We ran HSE on rhombohedral Sr$_{2}$Eu(AsO$_{4}$)$_{2}$ [R$\bar{3}$m, No. 166] and found that its computed band gap is 2.15 eV.

We ran r²SCAN on monoclinic KCrUO$_{6}$(NO$_{3}$) [P2$_{1}$/c, No. 14] and found that its mean Bader basin volume (K) is 20.6 Å³, its mean Bader basin volume (Cr) is 7.3 Å³, its mean Bader basin volume (U) is 14.7 Å³, its mean Bader basin volume (N) is 6.1 Å³ and its mean Bader basin volume (O) is 17.4 Å³.

We ran r²SCAN+rVV10 on FrEuMnSe3 [Cmcm] and found that its states at the Fermi level per eV per atom of its element (Eu 5d) is 0.056, its states at the Fermi level per eV per atom of its element (Eu 4f) is 1.89, its states at the Fermi level per eV per atom of its element (Mn 3d) is 0.24 and its states at the Fermi level per eV per atom of its element (Se 4p) is 0.44.

When Ti3TaSn2 [P-3m1] is calculated with r²SCAN (remark: metallic, and in good metals electrons carry most of the heat), the electronic thermal conductivity by Wiedemann Franz at 300 K is 9.8 W/(m K), the bulk over shear modulus is 2.24, the longitudinal sound speed is 4.88 km/s, the transverse sound speed is 2.58 km/s, the mean sound speed is 2.88 km/s, the Debye temperature is 326 K and the minimum lattice thermal conductivity is 0.81 W/(m K).

When tetragonal Tb$_{4}$Co$_{3}$Ga$_{16}$ [P4/mmm, No. 123] is calculated with r²SCAN, the resistivity times mean free path along worst axis is 101 ×10⁻¹⁶ Ω m².

We ran r²SCAN on monoclinic Sr$_{2}$YSbO$_{6}$ [P2$_{1}$/c, No. 14] and found that its mean Bader basin volume (Sr) is 16.6 Å³, its mean Bader basin volume (Y) is 11.9 Å³, its mean Bader basin volume (Sb) is 8.8 Å³ and its mean Bader basin volume (O) is 14.4 Å³.

When rhombohedral Mg$_{3}$Ag$_{4}$In [R$\bar{3}$m, No. 166] is calculated with r²SCAN, the field gradient Vzz (In) is 1.91 ×10²¹ V/m², the field gradient's asymmetry (In) is 0.00, the quadrupole coupling size (In) is 35.6 MHz and the highest NQR line (In) is 5.94 MHz.

When tetragonal Ba$_{2}$AgS$_{2}$I$_{2}$ [I4/mmm, No. 139] is calculated with r²SCAN+rVV10, the reflectance (450 nm) is 10 %, the reflectance (550 nm) is 11 %, the reflectance (633 nm) is 21 % and the reflectance (650 nm) is 23 %.

We ran r²SCAN on orthorhombic La$_{2}$RhIrGa$_{4}$ [Amm2, No. 38] and found that its mean Bader basin volume (La) is 22.1 Å³, its mean Bader basin volume (Rh) is 21.3 Å³, its mean Bader basin volume (Ir) is 24.0 Å³ and its mean Bader basin volume (Ga) is 18.1 Å³.

We ran r²SCAN on trigonal SrPd(PO$_{4}$)$_{2}$ [P$\bar{3}$, No. 147] and found that its field gradient Vzz (Sr) is 3.65 ×10²¹ V/m², its field gradient's asymmetry (Sr) is 0.00, its quadrupole coupling size (Sr) is 26.9 MHz, its highest NQR line (Sr) is 4.49 MHz, its field gradient Vzz (P) is -2.24 ×10²¹ V/m² and its field gradient's asymmetry (P) is 0.00.

When cubic PdInSb [F$\bar{4}$3m, No. 216] is calculated with r²SCAN, the electrons per atom (filled shells, Pd 4d) is 9.3, the band centre from the Fermi level (filled shells, Pd 4d) is -3.70 eV, the electrons per atom (filled shells, In 5s) is 1.2, the band centre from the Fermi level (filled shells, In 5s) is -5.76 eV, the electrons per atom (filled shells, In 5p) is 1.8 and the electrons per atom (filled shells, Sb 5s) is 1.6.

When TlCoCl3 [Pbca] is calculated with r²SCAN+U, the shear modulus is 7.6 GPa, the Young's modulus is 20.5 GPa, the Poisson ratio is 0.34, the density is 4.92 g/cm³, the hydrostatic bulk modulus is 21.8 GPa and the universal anisotropy index is 2.1.

When triclinic OsBr$_{3}$Cl$_{2}$ [P$\bar{1}$, No. 2] is calculated with r²SCAN+rVV10, the energy above hull is 3 meV/atom, the cohesive energy is 3.01 eV/atom, the density is 5.12 g/cm³ and the formation energy with spin-orbit coupling is -0.399 eV/atom.

We ran r²SCAN on orthorhombic CaPd$_{5}$B$_{2}$ [Immm, No. 71] and found that its absorption of a small sphere in water (400 to 700 nm) is 17 μm²/μm³ and its absorption of a small sphere in water (700 to 1350 nm) is 4.3 μm²/μm³.

When orthorhombic GaSnI$_{2}$Cl [Cmcm, No. 63] is calculated with r²SCAN+rVV10, the field gradient Vzz (I) is -17.6 ×10²¹ V/m², the field gradient's asymmetry (I) is 0.11, the quadrupole coupling size (I) is 293 MHz, the highest NQR line (I) is 87.6 MHz, the field gradient Vzz (Cl) is 4.29 ×10²¹ V/m² and the field gradient's asymmetry (Cl) is 0.43.

When tetragonal EuPb [P4/mmm, No. 123] is calculated with r²SCAN, the colour CIELAB (L*) is 78, the colour CIELAB (a*) is 0.00, the colour CIELAB (b*) is 7 and the colour CIELAB (C*) is 7.

We ran r²SCAN on monoclinic Y$_{2}$Fe$_{17}$C$_{2}$ [C2/m, No. 12] and found that its electrons per atom (filled shells, Y 4d) is 2.3, its band centre from the Fermi level (filled shells, Y 4d) is -2.58 eV, its electrons per atom (filled shells, Fe 3d) is 6.7, its band centre from the Fermi level (filled shells, Fe 3d) is -2.60 eV, its electrons per atom (filled shells, C 2p) is 3.5 and its band centre from the Fermi level (filled shells, C 2p) is -4.57 eV.

When rhombohedral BaSrBe$_{2}$Cl$_{8}$ [R$\bar{3}$, No. 148] is calculated with r²SCAN+rVV10, the field gradient Vzz (Ba) is -4.73 ×10²¹ V/m², the field gradient's asymmetry (Ba) is 0.00, the quadrupole coupling size (Ba) is 27.0 MHz, the highest NQR line (Ba) is 13.5 MHz, the field gradient Vzz (Sr) is -1.45 ×10²¹ V/m² and the field gradient's asymmetry (Sr) is 0.00.

We ran r²SCAN on Y2Sc3Ga4 [P21/c] and found that its states at the Fermi level is 0.53 per eV per atom.

We ran r²SCAN on tetragonal HfZrPt$_{6}$ [P4/mmm, No. 123] and found that its energy of formation is -1.12 eV per atom.

We ran r²SCAN on trigonal PdIrTeO$_{6}$ [P$\bar{3}$1c, No. 163] and found that its net moment is 0.11 μB per atom.

We ran r²SCAN on tetragonal Sr$_{2}$Pd$_{3}$SnGe$_{4}$ [P$\bar{4}$m2, No. 115] and found that its states at the Fermi level per eV per atom of its element (Sr 4d) is 0.27, its states at the Fermi level per eV per atom of its element (Pd 4d) is 0.22, its states at the Fermi level per eV per atom of its element (Sn 5s) is 0.049, its states at the Fermi level per eV per atom of its element (Sn 5p) is 0.14, its states at the Fermi level per eV per atom of its element (Ge 4s) is 0.055 and its states at the Fermi level per eV per atom of its element (Ge 4p) is 0.38.

When monoclinic Ba$_{2}$Cu$_{3}$F$_{10}$ [C2/m, No. 12] is calculated with r²SCAN+U, the volume is 13.4 Å³ per atom.

We ran r²SCAN+rVV10 on hexagonal CaAgBi [P6$_{3}$/mmc, No. 194] and found that its interband ε2 (0.5 eV) is 5.7, its interband ε2 (0.75 eV) is 6.4, its interband ε2 (1 eV) is 7.3, its interband ε2 (1.25 eV) is 7.8, its interband ε2 (1.5 eV) is 7.0 and its interband ε2 (2 eV) is 30.